When Hg1 In4 P4 Se1 in R3m, rhombohedral is calculated with PET-OMat-S (machine-learned potential) (remark: without LO-TO splitting), the highest phonon wavenumber at q = 0 (without LO–TO splitting) is 311 cm^-1. When Mo1 Pt1 Se2 Te2 in P-3m1, trigonal is calculated with rVV10, the average volume per atom is 24.5 Å³/atom. When CsVBr6 in F-43m is calculated with r²SCAN (remark: doubtful: two programs disagree under PBEsol), the optical reflectivity at a wavelength of 589 nm is 10.35 %, the 589 nm refractive index is 0.844 and the k at 589 nm is 0.605. When Nb1 Ta1 W6 in Cmmm, orthorhombic is calculated with r²SCAN, the N(E) within ~0.4 eV of EF is 0.386 states/eV per atom and the total energy with respect to the P4/mmm-ordered phase is 0.028 meV/atom. We ran r²SCAN on SrAl6Zn4 in P-6m2 (remark: doubtful) and found that its N(E) within ~0.4 eV of EF is 0.337 states/eV per atom. When Ni1 O8 Re2 in P-3, trigonal (↑↑↓ spin order) is calculated with HSE12s, the maximum local spin moment is 1.793 Bohr magnetons and the total energy relative to the ferromagnetically initialised calculation is 0.024 meV per Ni atom. When Co2 Cr1 Ge1 in Fm-3m, cubic ((110) plane strained biaxially by -3%) is calculated with MS2, the N(E) within ~0.2 eV of EF is 0.367 states/eV per atom, the average band velocity magnitude at EF is 3.499 10⁵ m/s, the spin polarisation in the vicinity of the Fermi level is 99.92 %, the maximum local spin moment is 1.994 Bohr magnetons, the E_strained − E_unstrained is 33.37 meV/atom and the average in-plane stress (tensile positive) is -16.25 GPa. We ran SevenNet-0+D3(BJ) (machine-learned potential) on Cd1 Mn1 S2 in R3m, rhombohedral (remark: not the ground state) and found that its average volume per atom is 23.1 Å³/atom. When Sb4 Se7 Sn1 in P-3m1, trigonal is calculated with BEEF-vdW, the electron effective mass m* is 0.18 m_0. When Br1 N1 Ti1 in R-3m, rhombohedral ((0001) plane strained biaxially by +0.75%) is calculated with r²SCAN+D3(BJ), the electron effective mass m* is 1.29 m_0. We ran r²SCAN on Sc3Hf3MnTeSe in P-6 (spins ferromagnetic) (remark: doubtful: it includes the strain energy of another functional's geometry) and found that its formation enthalpy is -0.64 eV per atom. When Cu1 O1 in R3m, rhombohedral ((0001) plane strained biaxially by +1.6%) is calculated with PBEsol+DMFT, the highest long-lived on-site d-electron moment in the paramagnetic (PM) phase is 0.939 Bohr magnetons and the largest instantaneous d-shell moment m_inst is 0.974 Bohr magnetons.